Simulation summary

At the HISS level, a single O₂ molecule in an interstitial position in low-density (5.53 g/cm³) amorphous InGaZnO₄ (next to a void, where at charge 0 it settles as molecular O₂ in the triplet state, both O atoms lacking bonds to metal cations) (remark: a learned potential made the glass; not checked against measurements, and a related check on crystals missed; one site in one model; includes a lasting rearrangement of the glass) shows a (0/-2) CTL below the CBM of 1.11 eV, a (0/-1) CTL below the CBM of 1.59 eV and a (-1/-2) CTL below the CBM of 0.63 eV.